First-principles data

## monoclinic HfO2 (P21/c), S on O's site next to Ti on Hf's site, charge -2, spin 1, on the O site with 3 Hf at a mean 2.08 Å, about C1 symmetry, nucleus: Ti with 6 O at 2.16 to 2.31 Å and 1 S at 2.33 Å, part of the defect and with the most spin
HSE06 results
remark: transition-metal guests' couplings missed their lab check; much of the isotropic part may be the PAW potential's error; the orbital term is left out, and may be large
⁴⁷Ti isotropic hyperfine coupling constant: 36.6 MHz